Calculated properties

Li2EuSn (Fm-3m) / r2SCAN+rVV10 / maximum magnetic moment on an individual atom 6.85 μ_B / Js 0.96 T / unsigned degree of spin polarisation at EF 86 % / FM stabilisation energy against the most favourable competing order 4.5 meV per magnetic atom